First-principles data

r2SCAN predicts that titanium diarsenide [Pnnm] has a magnetization M of 0.00 μ_B/atom.
r2SCAN gives MgPd5 [P4/mmm] a magnetization M of 0.00 μ_B/atom.
r2SCAN gives alpha-zinc metaphosphate [C2/c] a magnetization M of 0.00 μ_B/atom.
r2SCAN predicts that Ga₄V₂Zr [I4/mmm] has a magnetization M of 0.00 μ_B/atom.
r²SCAN+rVV10 gives As₂CsZn₂ [I4/mmm] a magnetization M of 0.00 μ_B/atom.
r2SCAN predicts that C15 Mg₂Pr (remark: 4f moments left out) has a magnetization M of 0.00 μ_B/atom.
r²SCAN+rVV10 predicts that Cd₂Cl₆Hg [R3̄m] has a magnetization M of 0.00 μ_B/atom.
r2SCAN gives Cs₂O₂Zn [P2₁/c] a magnetization M of 0.00 μ_B/atom.
r2SCAN predicts that B₈HfNb₇S₈ [P3m1] has a magnetization M of 0.00 μ_B/atom.
r2SCAN gives BeOs₂Si [Fm3̄m] a magnetization M of 0.00 μ_B/atom.
r²SCAN+rVV10 predicts that ordered GaSb₀.₅P₀.₅ [I4̄2d] has a magnetization M of 0.00 μ_B/atom.
r²SCAN+rVV10 gives CuReO4 [I-4] a magnetization M of 0.00 μ_B/atom.
r²SCAN+rVV10 gives Ba2PdTe [R-3m] a magnetization M of 0.00 μ_B/atom.
r²SCAN+rVV10 predicts that K3SbO4 [P2/c] has a magnetization M of 0.00 μ_B/atom.
r²SCAN+rVV10 gives bismuth magnesium titanate [I4mm] a magnetization M of 0.00 μ_B/atom.
PBE predicts that Pt3Si [Pm-3m] has a magnetization M of 0.00 μ_B/atom.
r2SCAN gives GaMg₄PtRh₃ [Amm2] a magnetization M of 0.00 μ_B/atom.
r2SCAN predicts that Pa₂Sb [I4/mmm] has a magnetization M of 0.49 μ_B/atom.
r²SCAN+rVV10 predicts that sodium hexafluoroplumbate(IV) [P4₂/mnm] has a magnetization M of 0.00 μ_B/atom.
r2SCAN gives Y3Rh2ZnSn3 [P-62m] a magnetization M of 0.00 μ_B/atom.
r2SCAN gives CdP₂S₆Sn [P3̄1c] a magnetization M of 0.00 μ_B/atom.
r2SCAN predicts that GeLaLi [Pnma] has a magnetization M of 0.00 μ_B/atom.
r²SCAN+rVV10 gives rock-salt BaO [Fm-3m] a magnetization M of 0.00 μ_B/atom.
r²SCAN+rVV10 gives CoNSr [Cmcm] a magnetization M of 0.00 μ_B/atom.
r2SCAN predicts that Sr3Ca3IrPt2 [P-6] has a magnetization M of 0.00 μ_B/atom.
r²SCAN+U gives NaNi3O6 [C2/m] (remark: the magnetic order is undecided) a magnetization M of 0.10 μ_B/atom.
r2SCAN gives potassium metathiosilicate [C2/m] a magnetization M of 0.00 μ_B/atom.
r²SCAN+rVV10 predicts that CsLaCdSe3 [Cmcm] has a magnetization M of 0.00 μ_B/atom.
r2SCAN predicts that cesium hexafluorotitanate(IV) [P3̄m1] has a magnetization M of 0.00 μ_B/atom.
r2SCAN predicts that Ba₅Nb₂O₁₀ [Cmc2₁] has a magnetization M of 0.00 μ_B/atom.
r2SCAN predicts that Br₂FRb [P6̄m2] has a magnetization M of 0.00 μ_B/atom.
r2SCAN gives FeB-type CuYb a magnetization M of 0.00 μ_B/atom.